| Compound | System | Functional | Remark | Result |
|---|---|---|---|---|
| the aqueous cleavage of the Si-N bond of Si(NHSiH3)(OH)2-NHSiH3 (a cluster model of silicon nitride) by HF with H3PO4 | 3 further explicit waters, etchant at 1 mol/L, its parts already together, associative path | PBE0-D3(BJ)/SMD//B3LYP-D4 | this method missed its lab check | free energy of the pre-reaction complex with respect to the isolated reactants at 25 °C 5.3 kJ/mol; G_rel of the Si–F bond-forming, H-transfer transition state TS1 (25 °C, zero at separated reactants) 37.7 kJ/mol; free energy ΔG of the reaction intermediate referenced to infinitely separated reactants (adduct, 25 °C) -5.0 kJ/mol; relative free energy of TS2 at 25 °C (Si-N cleavage, separated reactants taken as zero) 4.2 kJ/mol; ΔG_PC relative to isolated reactants (T = 25 °C) -56.1 kJ/mol |
| short-circuited TiN(111)/Hf0.5Zr0.5O2(001)/TiN(111) capacitor with a polar Pca2_1 film and Ti-terminated electrodes | 8 cation planes thick, ordered alloy, rock-salt TiN strained to fit the film, abrupt single-domain model, polarization counted from cubic fluorite, with Ta in place of all the outermost cations and 1/2 O added for each outermost cation at its top interface, polarized away from the top interface | RPBE on r2SCAN+rVV10 geometries | not checked against measurements; the film became distorted at an interface; the reference film became distorted at an interface | shift in the top-electrode electron injection barrier, referenced to the stoichiometric interface 0.34 eV |
| an O vacancy with added 2 H near the interface of amorphous SiO2 on β-Ga2O3(-201) | 1.0 Å into the β-Ga2O3 from interface 1 | HSE | one site in one model; the passivant doesn't stay bonded at the defect; its depth differs with its charge; this method missed its lab check | (+2/0) charge-state transition level above the valence-band edge of β-Ga2O3 3.69 eV |
| the first transition state in the aqueous cleavage of the Si-N bond of Si(NH2)(OH)2-NH2 (a cluster model of silicon nitride) by F⁻ with NH4⁺ | 3 further explicit waters, etchant at 1 mol/L, its parts already together, associative path; at this point: Si-F forms | ωB97M-V/SMD//B3LYP-D4 | - | Wiberg index of the scissile Si–N bond to the leaving group 0.76; partial charge on the central Si from IAO population analysis 1.83 e; leaving-nitrogen IAO charge -1.01 e; WBI of the forming Si–F bond 0.18 |